DFT results

Crystal	Symmetry	Theory	Specific surface energy [J/m^2]
ScAlTe3Cl(0001) surface	No. 164	r2SCAN+D4	0.06
YNi2(11-22) surface	No. 191	r2SCAN	1.58
RbTaN2(001) surface	No. 129	r2SCAN+rVV10	0.27
La2SiSb(010) surface	No. 63	r2SCAN	0.57